First-principles data

γ-nickel(II) orthosilicate, temperature: 300, mass of: Ni, mass: 24.3 by Boltzmann equation in r2SCAN+U, with Ni's mass set to 24.3 → mean width of the phonons, as a share of their frequency, at 300 K by the Boltzmann equation in r2SCAN+U, with one element's mass changed 0.75 %, share of the lattice thermal conductivity that is tunnelling between modes at 300 K by the Boltzmann equation in r2SCAN+U, with one element's mass changed 2.76 %, share of the heat-carrying phonons' scattering that is by four-phonon collisions at 300 K by the Boltzmann equation in r2SCAN+U, with one element's mass changed 3.3 %, free path beyond which half of the heat is carried at 300 K by the Boltzmann equation in r2SCAN+U, with one element's mass changed 46.9 nm
NaFe₂Rh₃O₈ (sodium iron rhodium oxide) (No. 212), temperature: 300, grain: 50, mass of: Na, mass: 6.9 by Boltzmann equation in r2SCAN+U, with Na's mass set to 6.9 → mean width of the phonons, as a share of their frequency, at 300 K by the Boltzmann equation in r2SCAN+U, with one element's mass changed 0.51 %, share of the lattice thermal conductivity that is tunnelling between modes at 300 K by the Boltzmann equation in r2SCAN+U, with one element's mass changed 1.83 %, share of the heat-carrying phonons' scattering that is by four-phonon collisions at 300 K by the Boltzmann equation in r2SCAN+U, with one element's mass changed 2.6 %, free path beyond which half of the heat is carried at 300 K by the Boltzmann equation in r2SCAN+U, with one element's mass changed 318.9 nm
MgNiO₂ (magnesium nickel oxide) (No. 166), temperature: 300, mass of: Mg, mass: 58.7 by Boltzmann equation in r2SCAN+U, with Mg's mass set to 58.7 → mean width of the phonons, as a share of their frequency, at 300 K by the Boltzmann equation in r2SCAN+U, with one element's mass changed 1.66 %, share of the lattice thermal conductivity that is tunnelling between modes at 300 K by the Boltzmann equation in r2SCAN+U, with one element's mass changed 0.99 %, share of the heat-carrying phonons' scattering that is by four-phonon collisions at 300 K by the Boltzmann equation in r2SCAN+U, with one element's mass changed 5.5 %, free path beyond which half of the heat is carried at 300 K by the Boltzmann equation in r2SCAN+U, with one element's mass changed 76.5 nm
Ag₄Mn₃O₈ (silver manganese oxide) (No. 92), temperature: 300, mass of: Ag, mass: 9.0 by Boltzmann equation in r2SCAN+U, with Ag's mass set to 9 → mean width of the phonons, as a share of their frequency, at 300 K by the Boltzmann equation in r2SCAN+U, with one element's mass changed 3.84 %, share of the lattice thermal conductivity that is tunnelling between modes at 300 K by the Boltzmann equation in r2SCAN+U, with one element's mass changed 30.11 %, share of the heat-carrying phonons' scattering that is by four-phonon collisions at 300 K by the Boltzmann equation in r2SCAN+U, with one element's mass changed 12.3 %, free path beyond which half of the heat is carried at 300 K by the Boltzmann equation in r2SCAN+U, with one element's mass changed 34.2 nm